compound & symmetry & functional & result \\
\hline
La3Pt7Ag2 & R-3m & r2SCAN & mean Bader basin volume (La) 20.3 Å³; mean Bader basin volume (Pt) 20.3 Å³; mean Bader basin volume (Ag) 17.1 Å³ \\
Li2NiCo(PO4)2 & No. 11 & r2SCAN+U & volume 10 Å³/atom \\
C28H32Cl2MnN8O2 & P-1 & r2SCAN+rVV10 & shear modulus 6.4 GPa; Young's modulus 16.7 GPa; Poisson ratio 0.30; density 1.50 g/cm³; hydrostatic bulk modulus 13.5 GPa; universal anisotropy index 1.0 \\
Tl9GdSe6 & No. 87 & r2SCAN+rVV10 & volume 29 Å³/atom \\
KC6HO4Cl2·2H2O & P21/c & r2SCAN+rVV10 & mean Bader charge (K) 0.89 e; mean Bader charge (H) 0.64 e; mean Bader charge (C) 0.62 e; mean Bader charge (O) -1.22 e; mean Bader charge (Cl) -0.22 e \\
KTl2S2 & R-3m & r2SCAN+rVV10 & volume 27 Å³/atom \\
Nb3Mn2Fe & P4/mmm & r2SCAN & volume 14 Å³/atom \\
BaIr2F12 & No. 2 & r2SCAN+rVV10 & electrons per atom (filled shells, Ba 5p) 6.0; band centre from the valence band top (filled shells, Ba 5p) -11.00 eV; electrons per atom (filled shells, Ir 5d) 6.0; band centre from the valence band top (filled shells, Ir 5d) -4.77 eV; electrons per atom (filled shells, F 2p) 5.5; band centre from the valence band top (filled shells, F 2p) -4.35 eV \\
C7H3N2O6Rb & No. 15 & r2SCAN+rVV10 & energy of formation -0.4 eV/atom \\
Li2CuPa2S6 & No. 12 & r2SCAN & calculated least direct gap 0.55 eV; calculated band gap with spin-orbit coupling 0.37 eV \\
Ta3W & No. 123 & r2SCAN & elastic constant (C11) 324 GPa; elastic constant (C12) 184 GPa; elastic constant (C13) 180 GPa; elastic constant (C33) 324 GPa; elastic constant (C44) 68.4 GPa; elastic constant (C66) 70.4 GPa \\
BaAuP & No. 63 & r2SCAN+rVV10 & absorption of a small sphere in water (400 to 700 nm) 9.6 μm²/μm³; absorption of a small sphere in water (700 to 1350 nm) 2.8 μm²/μm³ \\